## uncovered (111) face of CoSi2 with a terminal silicon–cobalt–silicon trilayer, surface Co atom (bonded to 7 Si, and to C of the adsorbate; 0.5 Å below the adsorbate-free surface's top heavy atom) beside reacted HCOOH (split into OH (on Si) and CHO (on Co and Si)), θ = 0.91 nm⁻²
r2SCAN+rVV10 results
remark: other products may be lower
minimum bond distance r_min(Co–Si): 2.27 Å
longest Co–Si bond: 2.41 Å
cobalt–carbon bond distance to the adsorbate: 1.84 Å